We ran r2SCAN+rVV10 on a free-standing (111) slab of polar orthorhombic (Pca21) HfO2 with 6 cation layers (polar axis along c, clean surfaces) (remark: not checked against measurements) and found that its interlayer spacing between cation layers 1 and 2 (numbered from the positively polarized surface) is 2.944 Å, its interlayer spacing between cation layers 2 and 3 (numbered from the positively polarized surface) is 2.958 Å, its interlayer spacing between cation layers 3 and 4 (numbered from the positively polarized surface) is 2.959 Å, its interlayer spacing between cation layers 4 and 5 (numbered from the positively polarized surface) is 2.957 Å and its interlayer spacing between cation layers 5 and 6 (numbered from the positively polarized surface) is 2.943 Å.